DFT results

[PBE] NiPdMn2, (110)-oriented film, about 8 Å thick (on the ordered crystal's own axes), with Cr for the outermost Mn: WF = 4.23 eV
[r2SCAN] InScO3 in R3c: volume = 12.2 Å³/atom
[PBE+D4] ordered Ga0.8Al0.2P in Imm2: harmonic average of the effective mass of holes over crystal directions = 0.225 m_0
[PBE] Hg3Se2Te in Imm2: enthalpy of formation = -0.18 eV per atom
[PBEsol] InAl3O6 in R3, neutral O interstitial, 40-atom cell: calculated largest energy gap near the Fermi level = 2.891 eV, calculated energy gap between occupied and unoccupied states = 2.891 eV
[r2SCAN] ordered W0.5Mo0.5SeTe in P3m1, Mo_{Te}[0] center (next to 3 Mo), 24-atom cell: net spin magnetic moment per cell = 2 Bohr magnetons, maximum atom-resolved spin moment = 1.735 Bohr magnetons
[rev-vdW-DF2] PtRuNb2 in P4/mmm: mean density of states in a window of roughly ±0.2 eV centred on EF = 0.761 states/eV per atom, mean Fermi velocity ⟨vF⟩ = 4.518 10⁵ m/s
[mBJ] Ge3Si3N8 in R3, neutral Ge vacancy, 28-atom cell (remark: doubtful): calculated largest energy gap near the Fermi level = 1.649 eV
[r2SCAN] ordered PbS0.5Se0.5 in R-3m, (11-20) facet, 10.6 Å film: ionization potential = 4.47 eV
[PBE] Si2COS in Cc, (010) facet, 12.3 Å film (remark: doubtful: it includes the strain energy of another functional's geometry): surface energy per unit area = 1.02 J/m2
[HSE06@PBE] ordered In0.5Ga0.25Al0.25N in Cm, (010) facet, 6.7 Å film: ionization potential = 6.20 eV
[LAK] Sc2Ge2S5 in P-3m1, Cl_{S} center (next to 3 Ge and 3 Sc), 1 in 20 (remark: doubtful: the moment doesn't fit the electron count, so bands are partly filled on this k-mesh): calculated largest energy gap near the Fermi level = 0.346 eV, calculated energy gap between occupied and unoccupied states = 0.000 eV